Simulation summary

[a learned potential, at 300 K with vibrations, on a structure that the potential relaxed and DFT didn't] NaFe2F6 (P312, trigonal): volume at 300 K with vibrations by a learned potential = 13.08 Å³ per atom
[a learned potential, at 300 K with vibrations, on a structure that the potential relaxed and DFT didn't] Sm2GeMoO8 (I-4m2, tetragonal): volume at 300 K with vibrations by a learned potential = 14.36 Å³ per atom
[a learned potential, at 300 K with vibrations, on a structure that the potential relaxed and DFT didn't] Sc4Hf3Os5 (P4/mmm, tetragonal): volume at 300 K with vibrations by a learned potential = 18.39 Å³ per atom
[a learned potential, at 300 K with vibrations, on a structure that the potential relaxed and DFT didn't] K4Li3As7Te7O42 (P3, trigonal): volume at 300 K with vibrations by a learned potential = 13.96 Å³ per atom
[a learned potential, at 300 K with vibrations, on a structure that the potential relaxed and DFT didn't] ordered BSe0.5S0.5 (R-3m, rhombohedral): volume at 300 K with vibrations by a learned potential = 15.03 Å³ per atom
[a learned potential, at 300 K with vibrations, on a structure that the potential relaxed and DFT didn't] NaBaTa2O6 (Fm-3m, cubic): volume at 300 K with vibrations by a learned potential = 12.99 Å³ per atom